Simulation summary

C6 Hf1 Si4 Zr1 (space group Cm, No. 8), (001) plane strained biaxially by +1% by hybrid DFT (HSE06) -> mean electron effective mass 0.34 m_e
Ba1 Se4 Sn2 Sr1 (space group P2/m, No. 10) by optB88-vdW -> mean electron effective mass 0.23 m_e
C₄H₈N₂S₂ (space group C2/c, No. 15), under 6 GPa pressure by r2SCAN+rVV10 -> mean electron effective mass 1.60 m_e
MoW3S8 (space group Imm2), -0.5% uniaxial strain along [100] by r2SCAN+D3(BJ) (remark: doubtful) -> mean electron effective mass 0.58 m_e
Sr2Nb2O7 (space group Cmc21), -2% uniaxial strain along [100] by DFT-PBEsol -> mean electron effective mass 1.03 m_e
Br1 F2 Rb1 (space group R3̄m, No. 166) by SCAN -> mean electron effective mass 1.15 m_e
RaMgBiH (space group P3m1) by r2SCAN+SOC (remark: doubtful) -> mean electron effective mass 0.22 m_e
C₇H₇NO₂S₄ (space group P2₁/c, No. 14) by r2SCAN+D3(BJ) (remark: doubtful) -> mean electron effective mass 3.61 m_e
Pb6 S1 Se2 Te3 (space group C2/m, No. 12) by DFT-PBEsol (remark: doubtful) -> mean electron effective mass 0.12 m_e
Ca2 O8 Se1 W1 (space group P2/c, No. 13), +0.75% [100] uniaxial strain by DFT-PBEsol -> mean electron effective mass 1.07 m_e
Ca1 O6 Pb1 Ti2 (space group Amm2, No. 38) by DFT (r2SCAN) -> mean electron effective mass 0.81 m_e
Hg1 Se1 (space group P3₂21, No. 154), +1.6% [11̄00] uniaxial strain by hybrid DFT (HSE06) (remark: doubtful: two programs disagree under PBEsol) -> mean electron effective mass 0.52 m_e; vs experiment: unstrained Hg1 Se1 (zinc blende, F-43m): electron mass 0.03 m_e
C₁₆H₁₁ClO (space group P1, No. 1), (001) plane strained biaxially by +1% by rVV10 (remark: doubtful) -> mean electron effective mass 6.14 m_e
C2 N2 S2 Se1 (space group Pnma, No. 62), (001) plane strained biaxially by +3.6% by r2SCAN+D3(BJ) -> mean electron effective mass 0.82 m_e
Al1 In1 Na2 S4 (space group I4̄, No. 82) by DFT (r2SCAN) -> mean electron effective mass 0.34 m_e
Br1 Cl2 I1 (space group P1̄, No. 2) by r2SCAN+D3(BJ) -> mean electron effective mass 0.60 m_e